First-principles data

PBEsol gives Ge5Se7 in C2/m (remark: doubtful) a density of states N(E) averaged over approximately E_F ± 0.4 eV of 0.354 states/eV per atom. LDA predicts that Ag2CuSnTe4 in Fmm2 has a density of states N(E) averaged over approximately E_F ± 0.4 eV of 0.452 states/eV per atom. LDA predicts that Au8Zn2Mg in C2/m (using the Au8Zn2Ga cell parameters) has a density of states N(E) averaged over approximately E_F ± 0.4 eV of 0.260 states/eV per atom. r2SCAN gives NiTa3Nb2Ru6 in P4mm a density of states N(E) averaged over approximately E_F ± 0.4 eV of 0.856 states/eV per atom, a shear modulus (VRH average) of 80.93 GPa, a Hill-averaged Young's modulus of 219.0 GPa, a c11 of 375.0 GPa, a c12 of 200.1 GPa and a c13 of 198.5 GPa. PBEsol predicts that Ta2Nb2SiC2 in R3m (R3m order with 29% unlike pairs) has a density of states N(E) averaged over approximately E_F ± 0.4 eV of 0.598 states/eV per atom and a configurational energy relative to the ordered R3m structure containing 43% unlike pairs of -6.650 meV per atom. HISS predicts that TiRhCoIn in I-4m2 has a density of states N(E) averaged over approximately E_F ± 0.4 eV of 0.262 states/eV per atom and a maximum local spin moment of 1.784 Bohr magnetons. PBEsol gives MnFe2Si in P4/mmm (spiral order, spins rotating in 120° steps) a density of states N(E) averaged over approximately E_F ± 0.4 eV of 0.884 states/eV per atom, a maximum local spin moment of 2.515 Bohr magnetons and a ΔE vs. the calculation with initially parallel spins of 112.4 meV per Mn atom. LDA gives VSnTeS2Se in Cm (using the NbSnTeS2Se cell parameters) a density of states N(E) averaged over approximately E_F ± 0.4 eV of 0.623 states/eV per atom, a spin polarization near the Fermi level of 36.95 % and a maximum local spin moment of 0.967 Bohr magnetons. rVV10 predicts that Fe2Ga2O5 in P-3m1 (FM state) has a density of states N(E) averaged over approximately E_F ± 0.4 eV of 0.416 states/eV per atom, a spin polarization near the Fermi level of -85.88 % and a maximum local spin moment of 3.598 Bohr magnetons. HSE06 gives NbBi6O12 in R-3 a density of states N(E) averaged over approximately E_F ± 0.4 eV of 0.330 states/eV per atom. r2SCAN gives TiCo6Ge6 in P6/mmm (-1.5% uniaxial strain along [0001]) a density of states N(E) averaged over approximately E_F ± 0.4 eV of 0.599 states/eV per atom, a strain energy of 3.097 meV per atom and an applied uniaxial stress (σ > 0 for tension) of -5.482 GPa. LDA (VWN) gives ZrTa2Fe3 in P4/mmm (FM state) a density of states N(E) averaged over approximately E_F ± 0.4 eV of 0.931 states/eV per atom, a spin polarization near the Fermi level of 33.95 % and a maximum local spin moment of 0.738 Bohr magnetons.